Q: What does r2SCAN give for Ba2LaCu5S6 (C2/m)?
A: The rms atomic displacement of barium per Cartesian direction at 298 K is 0.103 angstrom, the rms atomic displacement of lanthanum per Cartesian direction at 298 K is 0.084 angstrom, the rms atomic displacement of copper per Cartesian direction at 298 K is 0.125 angstrom and the rms atomic displacement of sulfur per Cartesian direction at 298 K is 0.095 angstrom.

Q: What does r2SCAN with spin–orbit coupling give for Be₂Ge₂As₃P (C2, No. 5) (remark: The undoped crystal's own electrons and holes change the coefficient by 10 μV/K or more up to 10¹⁸ per cm³ at 900 K, and the second set's often at heavier doping and lower temperature too. Those values hang on the gap, and on giving electrons and holes the same relaxation time. r2SCAN usually makes a gap too narrow. HSE06 gives these bands a gap of 1.24 eV)?
A: The thermoelectric power of the undoped crystal at 600 K with density-of-states scattering is 87 μV/K and the thermoelectric power of the undoped crystal at 900 K with density-of-states scattering is 31 μV/K.

Task: estimate the r2SCAN result for spinel HgCr₂S₄.
Answer: formation energy per atom -0.9 eV/atom

Q: What does r2SCAN give for ZnTiN₂ (zinc titanium nitride) (P3m1, No. 156)?
A: The effective LO phonon energy ħω_LO is 60 meV.

Task: estimate the r2SCAN+U result for MnFeP₄O₁₂ (C2/c, No. 15) (at 300 K).
Answer: lattice thermal conductivity 1.2 W m⁻¹ K⁻¹, κL (isotopically pure) 1.2 W m⁻¹ K⁻¹, κph with boundary scattering for 100 nm grains 1.1 W m⁻¹ K⁻¹, lattice thermal diffusivity (D_lat) 0.56 mm²/s, volumetric heat capacity at constant volume 2.14 MJ/(m³ K) and anharmonic phonon line width in % of frequency (heat-capacity-weighted average) 6.0

Q: What does r2SCAN with spin–orbit coupling give for Sr₂NbO₃N (Cmcm, No. 63) (remark: The undoped crystal's own electrons and holes change the coefficient by 10 μV/K or more up to 10¹⁸ per cm³ at 900 K, and the second set's often at heavier doping and lower temperature too. Those values hang on the gap, and on giving electrons and holes the same relaxation time. r2SCAN usually makes a gap too narrow. HSE06 gives these bands a gap of 1.52 eV)?
A: The thermoelectric power of the undoped crystal at 600 K with density-of-states scattering is -486 μV/K and the thermoelectric power of the undoped crystal at 900 K with density-of-states scattering is -362 μV/K.

Task: estimate the r2SCAN result for Ag₂MgSiSe₃S (Cm, No. 8).
Answer: effective LO phonon energy ħω_LO 33 meV

Task: estimate the r2SCAN+U result for Ni3CoF8 (C222) (at 300 K).
Answer: lattice thermal conductivity 6.3 W m⁻¹ K⁻¹, κL (isotopically pure) 6.4 W m⁻¹ K⁻¹, κph with boundary scattering for 100 nm grains 4.5 W m⁻¹ K⁻¹, lattice thermal diffusivity (D_lat) 2.3 mm²/s, volumetric heat capacity at constant volume 2.81 MJ/(m³ K) and anharmonic phonon line width in % of frequency (heat-capacity-weighted average) 2.0